crystal, space group, case, functional, remark, maximum zone-center phonon frequency (no LO-TO splitting) [cm^-1]
L10 MnNi, -, -, DFT-LDA, without LO-TO splitting, 265
ordered Mg₀.₅Hg₀.₅Te, P4̄m2, ε_biax = +0.5% in the (001) plane, r2SCAN meta-GGA, without LO-TO splitting, 247
BaIn2Ga2, I4/mmm, at 4 GPa, PET-OMat-S (machine-learned potential), without LO-TO splitting, 220
AsLuO₈VY, I4̄m2, -, r2SCAN meta-GGA, without LO-TO splitting, 922
Ge₃W₂, I4/mmm, -, PET-OMat-S (machine-learned potential), without LO-TO splitting, 211
I₄In₂Sn, C2/m, -, DFT (PBEsol), without LO-TO splitting, 114
Ir₂Rh, Immm, -, r2SCAN meta-GGA, without LO-TO splitting, 188
InSb₂Zr, Amm2, -, DFT (PBEsol), without LO-TO splitting, 190
Cd₃HgSTe₃, P3m1, -, r2SCAN meta-GGA, without LO-TO splitting, 264
Cu₄MgTi, F4̄3m, cell parameters taken from MgHfCu₄, DFT (PBEsol), without LO-TO splitting, 319
CaAgCu, P4/nmm, -, MACE-MPA-0 (machine-learned potential), without LO-TO splitting, 163
SnCSi, P-3m1, -, r2SCAN meta-GGA, without LO-TO splitting, 748
In₄N₂PSb, Pm, -, HSE06 hybrid DFT, without LO-TO splitting, 510
Bi₄S₃Sb₂, P3̄m1, ε_biax = +1.5% in the (0001) plane, HSE06+D3, without LO-TO splitting, 223
Ba3Ag2Cd2As4, P-3m1, on the lattice of Ba3Au2Cd2As4, HSE06 hybrid DFT, without LO-TO splitting, 175
CsNaSb₂Sn₂, P3̄m1, -, r2SCAN meta-GGA, without LO-TO splitting, 137
PbB2SiO6, R-3, on the lattice of PbB2GeO6, DFT (PBEsol), without LO-TO splitting, 1183
CaAg, Cmcm, -, DFT (PBEsol), without LO-TO splitting, 179
NbCo2Zn, Fm-3m, -, PET-OMat-S (machine-learned potential), without LO-TO splitting, 224
ordered Mg₀.₂Zn₀.₈Se, R3m, -, DFT (PBEsol), without LO-TO splitting, 322
Cl₂I₄Rb₂Zr, C2/m, ε_biax = +0.5% in the (001) plane, DFT (PBEsol), without LO-TO splitting, 309
BBaFO₃Zn, P6̄, ε_biax = +2% in the (112̄0) plane, DFT (PBEsol), without LO-TO splitting, 1232
AsBe₂PSr, I4mm, -, PET-OMAD-S (machine-learned potential), without LO-TO splitting, 533
Cd₂Hg₂Mg₂S₅Te, C2, uniaxial strain ∥ [010]: +1.5%, r2SCAN meta-GGA, without LO-TO splitting, 339